Formula & Symmetry & Functional & Remark & Formation energy E$_{f}$ at the RPA level [eV per atom] \\
\hline
monoclinic SrY$_{2}$TiO$_{6}$ & P2$_{1}$ & the RPA on formation and cohesion (on PBEsol's orbitals) & from hcp Ti & -3.53 \\